Computed values

Calculations on Pb8Mo7O28(AsO4) (space group P-4) with r²SCAN yield a mean atomic volume of 14.7 A^3/atom.